Calculated properties

1. GaSb (F-43m) with Cd replacing 1.56% of the Ga atoms (2.7×10²⁰ cm⁻³), periodic dopants (q = 0), undoped r2SCAN+rVV10 cell: r2SCAN mean Δa/a0 (free cell) 0.077 %, linear lattice strain per unit dopant concentration 2.82 Å³